Computed values

Formula & Space group & Method & E_f [eV atom⁻¹] & measured \\
\hline
orthorhombic Al2Pu & Cmmm & DFT-r2SCAN & -0.4 & Al2Pu (Fd-3m): formation enthalpy -141.9 kJ/mol \\